Computed values

crystal  symmetry  case  method  remark  result
H-free a-SiO_xC_y with 9 at.% C (cell composition Si$_{42}$C$_{10}$O$_{64}$)  -  reaction Si-O + HCl → Si-Cl + H-O of one molecule with one Si-O bond, in the final state after cleaving one typical 1.66 Å bond of a 129° Si–O–Si bridge, attacked Si center with 3 O and 1 C ligands, leaving O linked to 2 Si  r2SCAN+rVV10  the glass is a bond-switching model  Bader charge on Si at the site of attack 3.08 e; AIM charge on the departing oxygen atom -1.48 e; Bader charge on the Cl atom of the molecule -0.74 e; q$_{Bader}$(transferred H) 0.67 e
TaSi2  P6222  Zn migration by the interstitial mechanism  RPBE on r2SCAN geometries  not checked against measurements  migration energy along [100] 0.69 eV; activation energy for migration in three dimensions 1.38 eV; highest saddle-point energy along the Zn diffusion path relative to bulk Zn 4.69 eV
reaction 2 Ru(chd)(CO)3(g) + 3/2 Si2H6(g) → Ru2Si3(s) + 2 C6H6(g) + 6 CO(g) + 13/2 H2(g)  -  chd: 1,3-cyclohexadiene  ωB97M(2) with measured sublimation enthalpies and rev-vdW-DF2's formation energy of the solid  the same calculation in ωB97M-V missed its lab check  reaction enthalpy ΔH at T = 298 K 0.14 eV
gas-phase dissociative ionization e⁻ + InH3(py) → InH3⁺ (as loosely held pieces) + pyridine + 2 e⁻  -  py: pyridine  PBE0-D3(BJ)//ωB97X-D3(BJ)  not checked against measurements  thermochemical threshold at 0 K 10.27 eV